Simulation summary

Crystal & System & Method & Remark & Electric quadrupole coupling constant C_Q of the O-17 nucleus [MHz] & EFG asymmetry parameter η \\
\hline
amorphous InGaZnO4 of low density (4.75 g/cm³) & O atom (bonded to 2 In and 1 Zn; to 3 In and 1 Zn without the defect; 3.51 Å from the defect) at an O vacancy (charge 0; the missing O was bonded to 2 In and 1 Zn; nearest metals In at 1.8 Å, Zn at 2.2 Å, In at 2.5 Å, Ga at 3.3 Å and In at 3.6 Å) & r2SCAN meta-GGA & such values missed their lab check; a learned potential made the glass; includes a lasting rearrangement of the glass & 3.89 & 0.57 \\